{"compound": "Zn2Cd3S3Se2", "space_group": "Imm2", "method": "DFT-PBEsol", "directionally averaged hole effective mass (harmonic mean) [m₀]": 0.258}
{"compound": "rubidium mercury aluminum telluride (RbHg2AlTe4)", "space_group": "I222", "method": "vdW-DF-cx", "directionally averaged hole effective mass (harmonic mean) [m₀]": 1.016}
{"compound": "YGaN2", "space_group": "P3m1", "system": "at 3 GPa", "method": "DFT-r2SCAN", "remark": "doubtful", "directionally averaged hole effective mass (harmonic mean) [m₀]": 8.854}
{"compound": "ScSbSe3", "system": "sheet, -0.8% biaxial strain in its plane", "method": "LAK", "directionally averaged hole effective mass (harmonic mean) [m₀]": 0.454, "strain energy [meV/atom]": 1.300, "average in-plane stress σ2D (+ tensile, − compressive) [N/m]": -0.828}
{"compound": "ordered CdTe0.75Se0.25", "space_group": "P-43m", "method": "DFT-r2SCAN", "directionally averaged hole effective mass (harmonic mean) [m₀]": 0.206}
{"compound": "indium scandium aluminum nitride (InSc2Al4N7)", "space_group": "R3m", "system": "+1% equibiaxial strain in (0001)", "method": "DFT-PBEsol", "directionally averaged hole effective mass (harmonic mean) [m₀]": 0.721, "strain energy [meV/atom]": 2.510, "average of the two in-plane principal stresses (tension taken as positive) [GPa]": 3.404}
{"compound": "alpha-oxygen (O)", "system": "-1.5% equibiaxial strain in (100)", "method": "rVV10", "remark": "doubtful", "directionally averaged hole effective mass (harmonic mean) [m₀]": 4.519}
{"compound": "SnBr2 (stannous bromide)", "space_group": "Pnma", "system": "ε = +3% along [001], all other strain components zero", "method": "DFT (LDA)", "directionally averaged hole effective mass (harmonic mean) [m₀]": 0.890, "strain energy [meV/atom]": 1.779, "axial stress under uniaxial loading (tensile positive) [GPa]": 0.611}
{"compound": "Mg4SnSiO8", "space_group": "P3m1", "system": "uniaxial strain ∥ [1-100]: -1%", "method": "DFT-PBEsol", "directionally averaged hole effective mass (harmonic mean) [m₀]": 3.458, "strain energy [meV/atom]": 0.401, "axial stress under uniaxial loading (tensile positive) [GPa]": -1.068}
{"compound": "Ga4Al3InAs6Sb2", "space_group": "Cm", "system": "uniaxial strain ∥ [100]: -1.2%", "method": "DFT-r2SCAN", "directionally averaged hole effective mass (harmonic mean) [m₀]": 0.145, "strain energy [meV/atom]": 1.208, "axial stress under uniaxial loading (tensile positive) [GPa]": -1.247}
{"compound": "barium bismuth oxide (Ba2Bi2O7)", "space_group": "C2/m", "system": "biaxially strained by -3.6% in the (010) plane, cell otherwise fixed", "method": "DFT-r2SCAN", "remark": "doubtful", "directionally averaged hole effective mass (harmonic mean) [m₀]": 1.888}
{"compound": "Br3F", "space_group": "Cmc2_1", "method": "DFT (LDA)", "directionally averaged hole effective mass (harmonic mean) [m₀]": 3.196}
{"compound": "Sr3Ga2O6", "space_group": "I4/mmm", "method": "LAK", "directionally averaged hole effective mass (harmonic mean) [m₀]": 1.143}
{"compound": "SeO3 (selenium(VI) oxide)", "space_group": "Cmcm", "system": "pressure: 4 GPa", "method": "DFT-r2SCAN", "directionally averaged hole effective mass (harmonic mean) [m₀]": 2.369}
{"compound": "C4S6", "space_group": "P2_1/c", "method": "r2SCAN+D3(BJ)", "directionally averaged hole effective mass (harmonic mean) [m₀]": 1.833}
{"compound": "RuF2Cl2", "space_group": "Cmmm", "method": "rVV10+SOC", "remark": "not the ground state; doubtful", "directionally averaged hole effective mass (harmonic mean) [m₀]": 1.673}
{"compound": "Rb2SnSeTe", "space_group": "P2_1/m", "method": "mTASK", "directionally averaged hole effective mass (harmonic mean) [m₀]": 0.634}
{"compound": "silver copper aluminum sulfide (AgCuAl2S4)", "space_group": "I-42m", "method": "MS1", "directionally averaged hole effective mass (harmonic mean) [m₀]": 0.798}
{"compound": "B8 magnesium telluride", "system": "biaxially strained by +4.5% in the (0001) plane, cell otherwise fixed", "method": "DFT-PBEsol", "directionally averaged hole effective mass (harmonic mean) [m₀]": 0.231, "strain energy [meV/atom]": 35.06, "average of the two in-plane principal stresses (tension taken as positive) [GPa]": 4.414}
{"compound": "SnSi4O9", "space_group": "C2", "system": "at 1.5 GPa", "method": "MGGAC", "remark": "doubtful", "directionally averaged hole effective mass (harmonic mean) [m₀]": 2.550}
{"compound": "rubidium gallium hafnium oxide (RbGaHf2O6)", "space_group": "P4/mmm", "system": "+1.5% equibiaxial strain in (110)", "method": "DFT-PBEsol", "remark": "doubtful", "directionally averaged hole effective mass (harmonic mean) [m₀]": 1.846}
{"compound": "ZnO (zinc(II) oxide)", "space_group": "R3m", "system": "-3% equibiaxial strain in (10-10)", "method": "DFT-PBEsol", "directionally averaged hole effective mass (harmonic mean) [m₀]": 0.368, "strain energy [meV/atom]": 12.48, "average of the two in-plane principal stresses (tension taken as positive) [GPa]": -5.351, "measured": "unstrained ZnO (wurtzite, P63mc): hole mass 0.59 m_e (single value)"}
{"compound": "C6H4ClNO2", "space_group": "P-1", "system": "pressure: 4.5 GPa", "method": "rVV10", "directionally averaged hole effective mass (harmonic mean) [m₀]": 2.236}
{"compound": "TaNbI6Br2", "space_group": "C2", "system": "-0.75% uniaxial strain along [010]", "method": "HSE06+D3", "remark": "doubtful", "directionally averaged hole effective mass (harmonic mean) [m₀]": 0.697}